| compound | space group | functional | volume by a learned potential, on a structure that it relaxed and DFT didn't [Å³ per atom] | formation energy by a learned potential, on a structure that it relaxed and DFT didn't [eV per atom] | energy above rivals by a learned potential, on a structure that it relaxed and DFT didn't [meV per atom] |
|---|---|---|---|---|---|
| ScNbSi | P-62m | a learned potential, on a structure that the potential relaxed and DFT didn't | 17.97 | -0.561 | 113 |
| Cs9K3Mn2W4O24 | P-3m1 | a learned potential, on a structure that the potential relaxed and DFT didn't | 20.76 | -2.151 | 1 |
| VFe10Al4Bi | P4/mmm | a learned potential, on a structure that the potential relaxed and DFT didn't | 13.23 | 0.017 | 231 |
| BiV3O6 | Pnma | a learned potential, on a structure that the potential relaxed and DFT didn't | 11.20 | -2.197 | 62 |